## cubic N2 Sc1 Ti1 in Fd-3m, No. 227, (100)-oriented surface
DFT-r2SCAN results
surface energy: 1.43 J/m²

## rhombohedral Cd4 K1 P3 in R-3m, No. 166, (10-11)-oriented surface
r2SCAN+rVV10 results
surface energy: 0.63 J/m²

## hexagonal WSi2 in P6222, (0001) surface
DFT-r2SCAN results
surface energy: 2.03 J/m²

## orthorhombic In1 N1 Y2 in Cmcm, No. 63, (021)-oriented surface
DFT-r2SCAN results
surface energy: 1.22 J/m²

## orthorhombic Be3 S2 Te1 in Cmc2_1, No. 36, (110)-oriented surface
r2SCAN+rVV10 results
surface energy: 0.58 J/m²

## monoclinic calcium peroxide in C2/c, No. 15, (111)-oriented surface
DFT-r2SCAN results
surface energy: 0.75 J/m²

## V2MoN3 in P-62m, (10-10) surface
DFT-r2SCAN results
surface energy: 3.05 J/m²

## orthorhombic P4 Sn2 Te1 Zn3 in Cmc2_1, No. 36, (010)-oriented surface
r2SCAN+rVV10 results
surface energy: 0.51 J/m²